{"formula": "LiTi2O4", "sg": "No. 44", "xc": "DFT (PBEsol)", "mean density of states in a window of roughly ±0.2 eV centred on E_F [states/eV per atom]": 0.209}
{"formula": "SnGeO4", "sg": "No. 65", "xc": "r2SCAN meta-GGA", "volume per atom [A^3/atom]": 10.7}
{"formula": "face-centered tetragonal In(001)", "case": "6.9 Å thin film", "xc": "PW91", "remark": "doubtful: it includes the strain energy of another functional's geometry", "surface energy [J/m^2]": 0.36, "lab value": "In (I4/mmm): mean surface energy = 0.6 J/m²"}
{"formula": "ramsdellite MnO2(100)", "sg": "No. 62", "case": "13.6 Å thin film", "xc": "DFT-LDA", "remark": "not the ground state", "surface energy [J/m^2]": 1.36}
{"formula": "Zr2Ga", "sg": "No. 140", "case": "Si dopant on a Ga site, 1 out of 8", "xc": "DFT (PBEsol)", "substitution energy E_sub [eV]": -1.05}
{"formula": "HfSnO4(010)", "sg": "No. 11", "case": "6.9 Å thin film", "xc": "DFT (PBE)", "remark": "doubtful: it includes the strain energy of another functional's geometry", "surface energy [J/m^2]": 1.14}
{"formula": "HfZrCu2Si4", "sg": "No. 99", "case": "Ge dopant on a Si site (site 1 of 3), 1 out of 16", "xc": "DFT (PBE)", "a-axis lattice constant [Å]": 3.706, "lattice constant c [Å]": 9.047, "⟨d⟩ from the doped site to its 4 NNs [Å]": 2.493, "lattice volume change on a per-atom basis [%]": 0.469}
{"formula": "CaH2(110)", "sg": "No. 225", "case": "5.7 Å thin film", "xc": "r2SCAN meta-GGA", "E_vac − E_CBM [eV]": 1.49}